Simulation summary

At the rev-vdW-DF2 level, Sn2SiF8 (C2, No. 5) shows a magnetic moment of 0.00 μB/atom.

At the r2SCAN level, Tl2Ti4O9 (C2/m) shows a magnetic moment of 0.00 μB/atom.

According to r2SCAN+rVV10, NbAuHg2F6 (P-31m, No. 162) has a heat of formation of -2.30 eV/atom.

At the r2SCAN+rVV10 level, Ag2Te3 (C2, No. 5) shows a total (electronic + ionic) dielectric constant of 25.0.